formula, case, method, remark, adsorption energy difference from the bare surface (positive if weaker) [eV]
cyclo[CCH₂CH₂CHCHCH₂CH₂CH] adsorbed on the Ir(111) surface bearing 3.7 N per nm², 1.61 nm² cell, RPBE//rev-vdW-DF2, the same calculation in rev-vdW-DF2 missed its lab check on clean surfaces; the clean surface's cell may differ in width, 0.31
HI adsorbed on Mo(110) precovered with 1.7 PhEt per nm², "1.75 nm² cell, PhEt: ethylbenzene", optB88-vdW//rev-vdW-DF2, the same calculation in rev-vdW-DF2 missed its lab check on clean surfaces; an adsorbed state may be short-lived; the search may have missed a lower arrangement of the layer; the clean surface's cell may differ in width, 0.03